First-principles data

Compound	Symmetry	Case	Functional	Remark	Result
C15 LuRh2	Fd-3m	-	DFT-r2SCAN	-	formation energy per atom -0.79 eV/atom
monoclinic Sr2HfZrO6	P21/m	-	DFT-r2SCAN	without LO-TO splitting	top zone-centre optical mode 800 1/cm
tetragonal Rb2SrCl4	I4/mmm	-	r²SCAN+rVV10	-	calculated min. direct gap 5.76 eV
monoclinic NaSnO(PO4)	C2/c	element: Sn	DFT-r2SCAN	-	span of ¹¹⁹Sn chemical isomer shifts among the tin sites 0.00 mm/s; quadrupolar splitting (QS) of tin-119 2.20 mm/s
cubic La4RuS3	Pm-3m	-	DFT-r2SCAN	-	magnetic moment 0.00 μ_B/atom
LaRu2Ga2	P4/mmm	-	DFT-r2SCAN	-	maximum on-site magnetic moment 0.58 μB; spontaneous magnetization 0.13 T; Fermi-level spin polarization magnitude 41 %; energy of the lowest non-ferromagnetic order relative to the ferromagnetic state 14 meV per magnetic atom
monoclinic RbVMoO6	Cc	-	DFT-r2SCAN	-	average volume per atom 14.8 A^3/atom
rhombohedral Rb2Na2BaP2	R-3m	-	DFT-r2SCAN	-	calculated bandgap 1.09 eV